r²SCAN+rVV10 run on α-Al2O3(0001) slab with a fluorinated surface holding 15.3 F per nm², ligand transfer F* + TaCl5 → Cl* + TaFCl4, which hands Cl to a top Al atom (originally bonded to 3 O and 3 F), in-plane supercell area: 1.37 nm2 (remark: a surface atom is also pulled from its site; the product has a lower form) finished: zero-point correction to the reaction energy (from the separated reactants to the separated products) = -0.03 eV